At the optB88-vdW//rev-vdW-DF2 level, (CH3)2NNH2* dissociation to N(CH3)2* + NH2* on Ru(0001) with 2.5 acac/nm² preadsorbed (1.59 nm² cell, acac: acetylacetonate) (remark: the same calculation in rev-vdW-DF2 missed its lab check on clean surfaces' barriers; any barrier to entering the layer is left out) shows an E_TS relative to the gas-phase reactant of -0.94 eV.